Within LDA, ordered BaIn0.5Ga1.5O4 in R-3m (remark: doubtful: it includes the strain energy of another functional's geometry) is found to have a formation energy referenced to the Fd-3m phases of BaIn2O4 and BaGa2O4 of -2.862 meV/atom.
Within PBEsol, ordered BaIn1.5Ga0.5O4 in R-3m (remark: doubtful: the cell and its end members may not have kept one structure) is found to have a formation energy referenced to the Fd-3m phases of BaIn2O4 and BaGa2O4 of 0.670 meV/atom.